Computed values

| formula | symmetry | functional | result |
|---|---|---|---|
| Hf4AuInN2 | P-6m2 | DFT-r2SCAN | free-carrier plasma energy without interband screening 3.64 eV; lowest principal unscreened plasma frequency 2.33 eV; lowest plasmon frequency 13.98 eV; localized surface plasmon resonance quality factor −ε$_{1}$/ε$_{2}$ at 633 nm 0.19; solar absorptance of an opaque sample 44 %; daylight transmittance of a 10 nm film 25 % |
| Pb$_{2}$BiFeO$_{6}$ | C2/m | DFT-HSE06 | computed energy gap 1.9 eV |
| Ca2Ir7Al12 | P-6 | DFT-r2SCAN | average volume per atom 16 Å³ per atom |
| Li$_{3}$ReH$_{8}$ | Cm | r²SCAN shifted to the HSE06 gap | static refractive index n(0) 1.91; high-frequency dielectric constant 3.66; index of refraction at 589 nm 1.95; zero-frequency electronic birefringence Δn(0) 0.030; Δn at 589 nm 0.033; V$_{d}$ 31 |